Computed values

WC gives AgO (P4₂/mmc, tetragonal) a density of electronic states g(E) within roughly 0.2 eV on either side of the Fermi level of 0.440 states/eV per atom and a mean Fermi velocity ⟨vF⟩ of 3.594 10⁵ m/s.

DFT-PBEsol gives CrNbSi (P-62m, hexagonal) (on the lattice of NbCrGe) a density of electronic states g(E) within roughly 0.2 eV on either side of the Fermi level of 0.559 states/eV per atom.

DFT-r2SCAN predicts that Co₂NI (P3m1, trigonal) has a density of electronic states g(E) within roughly 0.2 eV on either side of the Fermi level of 0.904 states/eV per atom, a mean Fermi velocity ⟨vF⟩ of 1.692 10⁵ m/s, a degree of spin polarisation around EF of -48.09 % and a maximum atom-resolved spin moment of 2.292 μB.

DFT (LDA) gives NbSe₂ (P-3m1, trigonal) (on the lattice of NbS2) a density of electronic states g(E) within roughly 0.2 eV on either side of the Fermi level of 0.493 states/eV per atom and a mean Fermi velocity ⟨vF⟩ of 5.772 10⁵ m/s.